Calculated properties

Compound	Space group	Case	Method	Result
Tl₂SBr₅Cl	I4mm	-	GGA-PBEsol	heat of formation -0.54 eV/atom
Al6P5As	P-4m2	-	PET-MAD-S 1.6 (machine-learned potential)	bulk modulus B_0 77 GPa
BaMgAu	P6̄m2	-	r2SCAN meta-GGA	heat of formation -0.52 eV/atom
NaLiCdO2	C2/m	+2.25% biaxial strain in the (001) plane, other dimensions held	HSE06 hybrid DFT	mean nearest-neighbour (NN) spacing 2.070 Å; shortest Cd–neighbor distance in the first coordination shell 2.147 Å; longest Cd–neighbour distance in the first coordination sphere 2.171 Å
BaPbWO6	P312	-	r2SCAN meta-GGA	crystal density 6.984 g/cm^3; mean nearest-neighbour (NN) spacing 2.046 Å; lattice parameter a 5.539 Å; unit cell dimension c 5.587 Å; ⟨d⟩ from the Ba site to its 6 NNs 2.739 Å
3R-TaSe₂	-	at 6 GPa	r2SCAN+D3(BJ)	ΔV/V_0 -9.549 %
Mg2Al3In3	C222	-	PET-OMat-S (machine-learned potential)	bulk modulus B_0 52 GPa
GaAl4N2As3	I-4m2	-	HSE06 hybrid DFT	heat of formation -0.57 eV/atom